{"formula": "ordered In0.25Ga0.75As", "sg": "Pmm2, orthorhombic", "case": "neutral arsenic-on-gallium antisite defect (site 1 of 2), 32-atom supercell, referenced to the pure elements", "xc": "GGA-PBEsol", "formation energy [eV]": 1.9}
{"formula": "Na3Ba3AsSb2", "sg": "P-62m, hexagonal", "case": "neutral vacancy on the antimony sublattice, 27-atom supercell, referenced to the pure elements", "xc": "PET-OMat-S (machine-learned potential)", "formation energy [eV]": 3.1}
{"formula": "NbN", "sg": "P-62m, hexagonal", "case": "neutral vacancy on the niobium sublattice (3-fold site), nitrogen-rich, 36 atoms/cell", "xc": "LDA", "remark": "doubtful: it includes the strain energy of another functional's geometry", "formation energy [eV]": 2.1}
{"formula": "Cd2Hg2SSe3", "sg": "Pm, monoclinic", "case": "neutral vacancy on the mercury sublattice (next to 4 Se), 32-atom supercell, referenced to the pure elements", "xc": "r2SCAN+SOC", "remark": "doubtful: it includes the strain energy of another functional's geometry", "formation energy [eV]": 2.5}
{"formula": "Pd3Ag2Al", "sg": "C2/m, monoclinic", "case": "neutral vacancy on the silver sublattice (site 3 of 3), 36-atom supercell, referenced to the pure elements", "xc": "TM", "remark": "doubtful: it includes the strain energy of another functional's geometry", "formation energy [eV]": 1.8}
{"formula": "Ta3MoAs4P4", "sg": "Cm, monoclinic", "case": "neutral vacancy on the tantalum sublattice (next to 5 As, 3 P and 3 Ta), 36-atom supercell, referenced to the pure elements", "xc": "GGA-PBEsol", "formation energy [eV]": 4.4}
{"formula": "Ti3PtSe6", "sg": "R-3, rhombohedral", "case": "neutral platinum-on-selenium antisite defect, 30-atom supercell, referenced to the pure elements", "xc": "HSE", "remark": "doubtful: it includes the strain energy of another functional's geometry", "formation energy [eV]": 1.3}
{"formula": "LaIn2BiSe4", "sg": "P2/m, monoclinic", "case": "neutral vacancy on the indium sublattice (site 2 of 2), 32-atom supercell, referenced to the pure elements", "xc": "r²SCAN", "formation energy [eV]": 0.6}
{"formula": "Ta4Cu3", "sg": "P6/mmm, hexagonal", "case": "neutral copper-on-tantalum antisite defect (14-fold site), copper-rich, 28 atoms/cell", "xc": "optB88-vdW", "remark": "doubtful: it includes the strain energy of another functional's geometry", "formation energy [eV]": 0.8}
{"formula": "Ge7SSe5Te", "sg": "Cm, monoclinic", "case": "neutral interstitial germanium, 42-atom supercell, referenced to the pure elements", "xc": "GGA-PBEsol", "formation energy [eV]": 1.9}
{"formula": "PdAu2Ag5", "sg": "Pbam, orthorhombic", "case": "neutral palladium-on-gold antisite defect, 32-atom supercell, referenced to the pure elements", "xc": "r2SCAN-L", "remark": "doubtful: it includes the strain energy of another functional's geometry", "formation energy [eV]": -0.1}
{"formula": "TlAlI4", "sg": "P21/c, monoclinic", "case": "neutral aluminum-on-thallium antisite defect, 24-atom supercell, referenced to the pure elements", "xc": "r²SCAN", "formation energy [eV]": 1.9}